Computed values

Within DFT-r2SCAN, HfSc2Si [C2/m, #12] is found to have a ΔHf of -0.5 eV per atom.